Computed values

BeAg2GeSe4 [I-4], As atom occupying a Se lattice site, substituted fraction x = 1/16
functional: PBEsol0
calculated gap between filled and empty levels: 1.322 eV
net spin moment of the cell: 1 μB
largest spin moment on one atom: 0.266 μB

CdSnGe2O6(001) surface [C2/c], film thickness 10.5 Å
functional: LDA
ionization potential: 5.97 eV

magnesium titanium carbide (MgTi3C) [Pm-3m], Ag atom occupying a Mg lattice site, substituted fraction x = 1/7
functional: HSE06
density of states within about 0.4 eV of the Fermi level: 0.408 states/eV per atom

K3ScH5F [P1]
functional: r²SCAN+rVV10
remark: doubtful
hole mass (harmonic mean over directions): 2.045 m_e

L12-ordered CoPt3(111) surface, film thickness 4.4 Å
functional: MEAM (force field)
surface energy: 1.83 J/m²

calcium tantalum tungsten nitride (Ca3Ta3WN8) [R-3m], O atom occupying a N lattice site (6-fold site), substituted fraction x = 1/16
functional: r2SCAN
lattice constant a: 6.203 Å
lattice constant c: 16.81 Å
mean distance from the doped site to its 6 nearest neighbours: 2.305 Å
change in volume per atom: -0.212 %

tantalum chromium gallium carbide (TaCrGaC) [P-3m1], (11-20) surface plane, film thickness 7.5 Å
functional: r²SCAN+rVV10
net moment: 0.55 μB per atom

Ba2UMnS5O [I4mm]
functional: SOGGA
largest spin moment on one atom: 3.936 μB

CaZn2TeO6 [R3], F substituting for O (site 1 of 2), 1 in 24
functional: HSE06
lattice constant a: 5.383 Å
lattice constant c: 14.48 Å
change in volume per atom: 1.746 %

KIO3 [R3c], Rb substituting for K, 1 in 6
functional: PET-OMat-S (machine-learned potential)
substitution energy: 0.02 eV

hafnium tin germanide (Hf4SnGe) [P4/mcc]
functional: PBEsol
remark: without LO-TO splitting
top optical phonon: 275 cm⁻¹

Hf-In-Ga compound Hf2In4Ga [P4/mbm], (100) surface plane, film thickness 5.0 Å
functional: PET-OMAD-S (machine-learned potential)
surface energy: 1.23 J/m²